Calculated properties

r²SCAN predicts that La migration by the vacancy mechanism in Cu (Fm-3m) (on Cu's site, paired with a vacancy of Cu) has a QTAIM charge of La in the ground-state configuration of 1.30 e, a magnetic moment of La in the lowest-energy state of 0 μ_B, a relaxation volume Ω_rel of the lowest-energy state of 16.3 Å³ and a minimum La-Cu distance in the ground state of 2.59 Å. r²SCAN gives a lanthanum substitutional on ruthenium (La_Ru) in cubic RuTi (Pm-3m) a Bader charge on La of 0.06 e, a La magnetic moment of 0 μ_B, a relaxation volume of 13.0 Å³, a closest La-Ti contact of 2.48 Å and a closest La-Ru contact of 2.98 Å. r²SCAN predicts that a lanthanum substitutional on silicon (La_Si) in orthorhombic IrSi (Pnma) has a Bader charge on La of 1.36 e, a La magnetic moment of 0 μ_B, a relaxation volume of 20.3 Å³, a closest La-Ir contact of 2.67 Å and a closest La-Si contact of 3.03 Å.